Calculated properties

According to r²SCAN molecular dynamics, the recoil ejection of SiCl from the surface of clean Si(100)-p(2×2) buckled-dimer surface after addition of 3.4 Cl atoms per nm² (single trajectory, recoil energy 9.252 eV, whole SiCl group kicked along the outward surface normal, 3 Si–Si bonds to the surface, group's Si atom 1.94 Å below the topmost atom, 1.18 nm² cell, 0 K) has a ΔE_pot(t = 9.83 fs) of 0.93 eV, a ΔE_pot(t = 20.48 fs) of 2.74 eV, a ΔE_pot(t = 34.36 fs) of 4.64 eV, a ΔE_pot(t = 51.15 fs) of 5.66 eV, a ΔE_pot(t = 69.59 fs) of 6.25 eV and a ΔE_pot(t = 93.03 fs) of 6.41 eV.
According to r²SCAN molecular dynamics, one impact of a neutral 14.3 eV Xe atom on clean Pt(111) (incidence angle 45° from the surface normal, impact parameters 1.53 and 1.54 Å to two top-layer Pt atoms, slab at 0 K, depth measured from the topmost host atom, positive inward) (remark: one trajectory, not a mean) has a ΔE_pot(t = 1.3 fs) of -0.06 eV, a ΔE_pot(t = 16.5 fs) of -0.10 eV, a ΔE_pot(t = 30.6 fs) of -0.11 eV, a ΔE_pot(t = 44.8 fs) of -0.01 eV, a ΔE_pot(t = 59 fs) of 0.38 eV and a ΔE_pot(t = 73.6 fs) of 2.05 eV.
At the r²SCAN molecular dynamics level, the recoil ejection of OH from the surface of hydroxylated monoclinic HfO2(001), with 7.6 bridging OH per nm² (individual trajectory after a 7.952 eV surface-normal kick toward the vacuum on OH as a whole, linked to the slab by 2 O–Hf bonds, its O located 0.51 Å below the uppermost atom, 1.06 nm² cell at 0 K) shows a ΔE_pot(t = 56.94 fs) of 5.76 eV.
According to r²SCAN molecular dynamics, the recoil ejection of O(CH3) from the surface of α-cristobalite SiO2(101) with 4.9 OCH3 per nm² (single 7.224 eV recoil event, entire O(CH3) fragment knocked perpendicularly away from the surface, initially held by 1 O–Si bond with its O atom 1.83 Å lower than the highest atom, lateral cell area 1.63 nm², 0 K) has a ΔE_pot(t = 177.69 fs) of 6.17 eV.
According to r²SCAN molecular dynamics, one impact of a neutral 25 eV He atom on clean W(100) (incident at 90° to the surface plane, undeflected path 1.27 and 1.01 Å from W atoms at the top and 1.5 Å below it, respectively, target temperature 0 K, depth increasing inward from the highest host atom) (remark: one trajectory, not a mean) has a ΔE_pot(t = 73.3 fs) of 2.47 eV.
According to r²SCAN molecular dynamics, one impact of a neutral 25 eV O atom on clean Cu(111) (arriving at 90° to the surface plane, directed at a point 0.1 Å from the highest copper atom, line of approach 0.10 Å from top Cu and 1.36 Å from Cu 2.1 Å down from the top, target at 0 K, depths beneath the host's outermost atom, negative toward the vacuum) (remark: one trajectory, not a mean) has a ΔE_pot(t = 24.8 fs) of 3.58 eV, a ΔE_pot(t = 67.4 fs) of 8.66 eV and a ΔE_pot(t = 153.7 fs) of 8.06 eV.
According to r²SCAN molecular dynamics, the recoil ejection of N from the surface of clean TiN(100) (PKA: outermost N with 5 N–Ti bonds to the surface, E_PKA = 9.635 eV, direction: outward normal, cell: 0.71 nm², temperature: 0 K, one trajectory) has a ΔE_pot(t = 62.61 fs) of 8.19 eV.
According to r²SCAN molecular dynamics, the recoil ejection of SiH from the surface of Si0.5Ge0.5(100)-(2×1), with one H on each dimer atom (kick 25° from the outward normal at a random open azimuth to the group SiH as a whole, which has 3 Si-Ge bonds to the surface and whose Si lies 1.47 Å below the highest atom, 1.22 nm² cell at 0 K, one trajectory after a recoil of 8.095 eV) has a ΔE_pot(t = 138.88 fs) of 6.89 eV and a ΔE_pot(t = 178.57 fs) of 6.54 eV.